Simulation summary

NiPtGeSi (P2$_{1}$, #4)
functional: r2SCAN
density of states at the Fermi energy: 0.358 states/eV per atom

hexagonal diamond Sn (P6$_{3}$/mmc, #194)
functional: r2SCAN
density of states at the Fermi energy: 0.013 states/eV per atom

ordered W$_{0.5}$Mo$_{0.5}$ (Cmmm, #65), biaxial ε$_{∥}$ = -1%, (100) plane
functional: r2SCAN
density of states at the Fermi energy: 0.469 states/eV per atom
average electron speed at the Fermi level: 8.631 10⁵ m/s

NiIrSi (F-43m, #216)
functional: PBE
density of states at the Fermi energy: 0.825 states/eV per atom
average electron speed at the Fermi level: 3.666 10⁵ m/s

ordered InP$_{0.5}$Sb$_{0.5}$ (R3m, #160), cell parameters taken from In$_{2}$PAs
functional: PBE
density of states at the Fermi energy: 0.029 states/eV per atom

AlGaMn$_{2}$Ge$_{2}$ (P4mm, #99), -2.4% (110) biaxial strain, out-of-plane dimension fixed
functional: PBE
density of states at the Fermi energy: 0.659 states/eV per atom
spin polarisation of the electronic states near the Fermi level: -71.90 %
highest spin magnetic moment among all atomic sites: 1.763 μB

cubic Laves phase Au$_{2}$Na, biaxial ε$_{∥}$ = -0.5%, (001) plane
functional: LDA
density of states at the Fermi energy: 0.221 states/eV per atom
E$_{strained}$ − E$_{unstrained}$: 0.375 meV/atom
average in-plane stress (σ$_{xx}$ + σ$_{yy}$)/2 (tensile > 0): -0.587 GPa

SnFeCu$_{2}$ (Amm2, #38), pressurized to 6 GPa
functional: PBE
density of states at the Fermi energy: 0.588 states/eV per atom
spin polarisation of the electronic states near the Fermi level: -33.97 %
highest spin magnetic moment among all atomic sites: 2.196 μB

ZnNiLa$_{2}$S$_{6}$ (R-3, #148), pressurized to 1 GPa
functional: PBE
density of states at the Fermi energy: 0.439 states/eV per atom

MoSi$_{2}$ (Fm-3m, #225)
functional: PBEsol
density of states at the Fermi energy: 0.749 states/eV per atom
average electron speed at the Fermi level: 4.287 10⁵ m/s
relative energy vs. the P6222 polymorph: 866.8 meV/atom

PbSiGe2 (P3m1)
functional: r2SCAN
density of states at the Fermi energy: 0.183 states/eV per atom
average electron speed at the Fermi level: 4.098 10⁵ m/s

AlGa3N2P2 (P3m1)
functional: LDA
density of states at the Fermi energy: 0.108 states/eV per atom